Simulation summary

compound  system  theory  remark  shortest Cu-Cu distance in the cluster [Å]  sum of the Bader charges of the cluster atoms [e]
a 3-atom Cu cluster on bare NiSi(010), in the setting Pnma, whose b is the shortest axis  lowest form found, including any reaction with the surface  r2SCAN+rVV10  may include a change of the surface itself; it reacts with the surface, and a lower structure may well be missing; the thin slab distorts; the surface is metastable, as it has a lower form  2.79  -0.01